We ran r²SCAN shifted to the HSE06 gap on orthorhombic perovskite strontium plutonate and found that its n∞ is 2.10, its ε∞ is 4.39, its n at 589 nm is 2.20, its Δn (long-wavelength limit) is 0.040, its birefringence (λ = 589 nm) is 0.053 and its direct absorption onset at α = 1 μm⁻¹ is 2.85 eV.